1. Bi2VSbO8 (I-4, tetragonal): HSE volume 13 Å³ per atom